Compound & Space group & Case & Functional & Remark & Result \\
\hline
SrTiO3 & Pm-3m & cubic perovskite structure, in shear on (001) along [110], other stresses relaxed & DFT (r2SCAN) & in r2SCAN the structure is unstable, or nearly so, even before it's strained & normal strain ε$_{n}$ across the shear plane at γ = 1.4% 0.0 %; normal strain ε$_{n}$ across the shear plane at γ = 3.5% 0.0 %; normal strain ε$_{n}$ across the shear plane at γ = 7% 0.2 %; normal strain ε$_{n}$ across the shear plane at γ = 10.5% 0.4 %; normal strain ε$_{n}$ across the shear plane at γ = 14% 0.8 %; normal strain ε$_{n}$ across the shear plane at γ = 17.5% 1.3 % \\
W & Im-3m & in biaxial tension in (111), equal strains in the plane, free along its normal & DFT (r2SCAN) & - & strain along the plane normal under 0.8% biaxial strain -0.6 %; strain along the plane normal under 2% biaxial strain -1.5 %; strain along the plane normal under 4% biaxial strain -2.7 %; strain along the plane normal under 6% biaxial strain -3.7 %; strain along the plane normal under 8% biaxial strain -4.5 %; strain along the plane normal under 10% biaxial strain -5.2 % \\
Ru & P6$_{3}$/mmc & biaxial tension, ε$_{xx}$ = ε$_{yy}$, σ$_{zz}$ = 0, z ⊥ (10$\bar{1}$0) & DFT (r2SCAN) & past the first instability in r2SCAN & strain along the plane normal under 15% biaxial strain -9.6 %; strain along the plane normal under 16% biaxial strain -10.9 % \\
ZrB2 & P6/mmm & AlB2-type structure, in shear on (0001) along [2-1-10], other stresses relaxed & DFT (r2SCAN) & - & normal strain ε$_{n}$ across the shear plane at γ = 1.4% 0.0 %; normal strain ε$_{n}$ across the shear plane at γ = 3.5% 0.2 %; normal strain ε$_{n}$ across the shear plane at γ = 7% 0.7 %; normal strain ε$_{n}$ across the shear plane at γ = 10.5% 1.4 %; normal strain ε$_{n}$ across the shear plane at γ = 14% 2.6 %; normal strain ε$_{n}$ across the shear plane at γ = 17.5% 3.9 % \\
TiN & Fm$\bar{3}$m & (110)[1$\bar{1}$0] shear superimposed on a constant hydrostatic tensile stress of 2 GPa, other stress components relaxed, stress and strain relative to the hydrostatic state & DFT (r2SCAN) & past the first instability in r2SCAN & normal strain ε$_{n}$ across the shear plane at γ = 14% 2.7 %; normal strain ε$_{n}$ across the shear plane at γ = 17.5% 4.2 %; normal strain ε$_{n}$ across the shear plane at γ = 21% 6.0 %; normal strain ε$_{n}$ across the shear plane at γ = 24.5% 7.9 % \\
RuAl & Pm$\bar{3}$m & sheared along [$\bar{1}$$\bar{1}$1] on (112), cell otherwise free to relax & DFT (r2SCAN) & - & normal strain ε$_{n}$ across the shear plane at γ = 1.4% 0.1 %; normal strain ε$_{n}$ across the shear plane at γ = 3.5% 0.4 %; normal strain ε$_{n}$ across the shear plane at γ = 7% 0.8 %; normal strain ε$_{n}$ across the shear plane at γ = 10.5% 1.3 %; normal strain ε$_{n}$ across the shear plane at γ = 14% 1.9 %; normal strain ε$_{n}$ across the shear plane at γ = 17.5% 2.5 % \\
Ge & Fd$\bar{3}$m & biaxial tension, ε$_{xx}$ = ε$_{yy}$, σ$_{zz}$ = 0, z ⊥ (111) & DFT (r2SCAN) & - & strain along the plane normal under 24% biaxial strain -7.7 % \\
La2O3 & P-3m1 & A-type structure, in shear on (11-20) along [0001], other stresses relaxed & DFT (r2SCAN) & the indices depend on the axes' setting, which may be turned 180° about c from the usual one & normal strain ε$_{n}$ across the shear plane at γ = 21% 3.0 %; normal strain ε$_{n}$ across the shear plane at γ = 24.5% 3.7 %; normal strain ε$_{n}$ across the shear plane at γ = 28% 4.2 %; normal strain ε$_{n}$ across the shear plane at γ = 31.5% 4.8 %; normal strain ε$_{n}$ across the shear plane at γ = 35% 5.8 %; normal strain ε$_{n}$ across the shear plane at γ = 36.8% 6.4 % \\
CaF$_{2}$ & Fm$\bar{3}$m & fluorite, sheared on the (001) plane in the [100] direction, all other stresses relaxed to zero & DFT (r2SCAN) & - & normal strain ε$_{n}$ across the shear plane at γ = 21% 0.8 % \\
InP & F$\bar{4}$3m & sheared along [1$\bar{1}$0] on (111), cell otherwise free to relax & DFT (r2SCAN) & - & normal strain ε$_{n}$ across the shear plane at γ = 21% -0.2 %; normal strain ε$_{n}$ across the shear plane at γ = 24.5% -0.4 %; normal strain ε$_{n}$ across the shear plane at γ = 28% -0.7 %; normal strain ε$_{n}$ across the shear plane at γ = 31.5% -1.0 %; normal strain ε$_{n}$ across the shear plane at γ = 35% -1.4 %; normal strain ε$_{n}$ across the shear plane at γ = 38.5% -1.9 % \\
Si & Fd$\bar{3}$m & periodically ordered alloy containing 1 Mg_Si per 16 Si lattice sites, neutral Si$_{15}$Mg supercell, space group F$\bar{4}$3m, (111)[11$\bar{2}$] shear, all other stress components relaxed & DFT (r2SCAN) & - & normal strain ε$_{n}$ across the shear plane at γ = 42% -1.3 % \\
GaN & P6$_{3}$mc & wurtzite, (0001)[1$\bar{1}$00] shear under constant 2 GPa hydrostatic tension, other stress components relaxed, stress and strain relative to the hydrostatic state & DFT (r2SCAN) & - & normal strain ε$_{n}$ across the shear plane at γ = 35.9% 1.1 % \\
Al$_{2}$O$_{3}$ & R$\bar{3}$c & corundum phase, relaxed shear deformation on the (01$\bar{1}$2) plane in the [0$\bar{1}$11] direction & DFT (r2SCAN) & - & normal strain ε$_{n}$ across the shear plane at γ = 1.4% 0.1 %; normal strain ε$_{n}$ across the shear plane at γ = 3.5% 0.2 %; normal strain ε$_{n}$ across the shear plane at γ = 7% 0.6 %; normal strain ε$_{n}$ across the shear plane at γ = 10.5% 1.2 %; normal strain ε$_{n}$ across the shear plane at γ = 14% 2.2 %; normal strain ε$_{n}$ across the shear plane at γ = 17.5% 4.0 % \\
LiTaO3 & R3c & LiNbO3-type structure, in shear on (0001) along [2-1-10], other stresses relaxed & DFT (r2SCAN) & - & normal strain ε$_{n}$ across the shear plane at γ = 1.4% 0.0 %; normal strain ε$_{n}$ across the shear plane at γ = 3.5% 0.1 %; normal strain ε$_{n}$ across the shear plane at γ = 7% 0.3 %; normal strain ε$_{n}$ across the shear plane at γ = 10.5% 0.9 %; normal strain ε$_{n}$ across the shear plane at γ = 12.2% 1.2 %; normal strain ε$_{n}$ across the shear plane at γ = 14% 1.7 % \\
Si$_{3}$N$_{4}$ & P6$_{3}$/m & β-Si$_{3}$N$_{4}$ type, (11$\bar{2}$0) biaxial tension with equal in-plane strains, zero stress along the plane normal & DFT (r2SCAN) & past the peak, where the crystal may have given way; past the first instability in r2SCAN & strain along the plane normal under 21% biaxial strain -17.1 % \\
TiSi$_{2}$ & Fddd & C54 structure, axes b < a < c, in biaxial tension in (001), equal strains in the plane, free along its normal & DFT (r2SCAN) & - & strain along the plane normal under 12% biaxial strain -3.1 %; strain along the plane normal under 14% biaxial strain -3.7 %; strain along the plane normal under 16% biaxial strain -4.2 %; strain along the plane normal under 18% biaxial strain -4.8 %; strain along the plane normal under 20% biaxial strain -5.5 %; strain along the plane normal under 22% biaxial strain -6.2 % \\